crystal & system & theory & remark & log10 of the high-pressure-limit rate constant (cm³ molecule⁻¹ s⁻¹) at 100 °C & log10 of the high-pressure-limit rate constant (cm³ molecule⁻¹ s⁻¹) at 200 °C & log10 of the high-pressure-limit rate constant (cm³ molecule⁻¹ s⁻¹) at 300 °C & log10 of the high-pressure-limit rate constant (cm³ molecule⁻¹ s⁻¹) at 400 °C \\
\hline
the gas-phase reaction WF6 + Si(OSiH3)3 → WF5 + SiF(OSiH3)3 & second reactant: a molecular model of an E′ centre, which is a threefold Si with an unpaired electron; surface modeled: silica & transition-state theory with Eckart tunneling on r²SCAN-D4//ωB97X-D3(BJ) & not checked against measurements; overstated, as the saddle lies below the reactants; strong spin-orbit coupling is left out & -11.4 & -11.9 & -12.2 & -12.4 \\